First-principles data

When monoclinic Na2YLaTe4 in P2/m is calculated with MACE-MPA-0 (machine-learned potential), the bulk modulus B is 25 GPa.

When trigonal diniobium carbide in P-3m1 is calculated with TM, the volume is 14 Å^3/atom.

We ran r2SCAN on Fe3GaN in Cmcm (remark: doubtful) and found that its bulk modulus B is 141 GPa.

We ran PBEsol on tetragonal Nb6MoRu in I4/mmm (strained +3.6% in shear between [110] and [001]) and found that its mean density of states in a window of roughly ±0.2 eV centred on E_F is 0.639 states/eV per atom, its strain energy per atom is 5.209 meV/atom and its shearing stress (τ) is 2.830 GPa.

We ran PET-OMAD-S (machine-learned potential) on rhombohedral Bi3In3ZrTe8 in R-3m and found that its lowest q = 0 optical phonon frequency ν_opt (minus sign if imaginary) is 31.69 cm^-1.

When trigonal AuAgF6 in P312 is calculated with SevenNet-0 (machine-learned potential), the polycrystalline shear modulus in the Voigt-Reuss-Hill approximation is 7.36 GPa, the Young's modulus (Voigt–Reuss–Hill average) is 20.31 GPa, the C11 is 32.35 GPa, the C12 is 20.99 GPa, the C13 is 26.60 GPa and the C33 is 53.23 GPa.

We ran PET-OMat-S (machine-learned potential) on hexagonal YRu2Cd3 in P6/mmm and found that its lowest q = 0 optical phonon frequency ν_opt (minus sign if imaginary) is -32.94 cm^-1.

When hexagonal Sc3RuIr2Al3 in P-62m is calculated with MS-PBEl (remark: doubtful), the mean density of states in a window of roughly ±0.2 eV centred on E_F is 0.750 states/eV per atom.

When monoclinic Al5Sn2 in C2/m is calculated with PET-OMAD-S (machine-learned potential), the volume is 20 Å^3/atom.

When tetragonal InMn2Rh3 in P4/mmm (under uniaxial strain of +0.8% in the [001] direction) is calculated with PBEsol, the net magnetization is 1.4 Bohr magnetons per atom.

We ran PET-OMat-S (machine-learned potential) on trigonal Co2IrSi2 in P3m1 and found that its polycrystalline shear modulus in the Voigt-Reuss-Hill approximation is 32.02 GPa, its Young's modulus (Voigt–Reuss–Hill average) is 90.43 GPa, its C11 is 199.6 GPa, its C12 is 181.5 GPa, its C13 is 139.5 GPa and its C33 is 225.8 GPa.

We ran PET-OMat-S+D3(BJ) (machine-learned potential) on trigonal Ti3Pt2NiGe3 in P3m1 and found that its formation enthalpy is -0.8 eV/atom.

We ran PBEsol on hexagonal Sc3RuIr2Pb3 in P-62m and found that its theoretical band gap E_g is 0.0 eV.

We ran PET-OMat-S (machine-learned potential) on PbGd2NiO5 in Immm and found that its polycrystalline shear modulus in the Voigt-Reuss-Hill approximation is 47.02 GPa, its Young's modulus (Voigt–Reuss–Hill average) is 125.5 GPa, its Poisson's ratio ν_H in the Hill approximation is 0.335, its longitudinal wave speed c_L in a polycrystal is 4.682 km/s, its shear sound speed (polycrystalline) is 2.333 km/s and its θ_D from the mean sound velocity is 322.6 K.

When TiSn2S6 in R-3 is calculated with r2SCAN+rVV10, the theoretical band gap E_g is 0.3 eV.

When trigonal ordered Si0.5Sn0.5 in P3m1 ((0001) in-plane biaxial strain of -2.25%) is calculated with GLLB-SC, the effective mass of electrons is 0.30 m_0.

When rhombohedral Rb3K2AgSb2 in R-3m is calculated with r2SCAN+SOC, the formation enthalpy is -0.5 eV/atom.

When BaGaO3 in Pm-3m is calculated with LDA, the bulk modulus B is 153 GPa.

When monoclinic Sr2Mg2ZnAu3Al4 in Cm is calculated with PBEsol, the theoretical band gap E_g is 0.0 eV.

We ran r2SCAN on monoclinic ZrV6Mn2 in C2/m and found that its θ_D from the mean sound velocity is 363.2 K.

We ran LDA on hexagonal ordered GaTe0.5Se0.5 in P6_3mc and found that its volume is 26 Å^3/atom.

We ran r2SCAN on monoclinic In2Cu3SnSb3 in Cm (+3% strain along the [010] axis, no transverse cell relaxation) (remark: doubtful) and found that its mean density of states in a window of roughly ±0.2 eV centred on E_F is 0.453 states/eV per atom.

When trigonal NaCoRhF6 in P312 is calculated with r2SCAN, the formation enthalpy is -2.3 eV/atom.

We ran PBEsol on cubic NbPtCu4 in F-43m and found that its volume is 13 Å^3/atom.